First-principles data

Within r2SCAN meta-GGA, the (110) surface of Fe3 Pd2 Pt1 (space group No. 47) (6.5 Å film) is found to have a net moment of 1.77 μB per atom.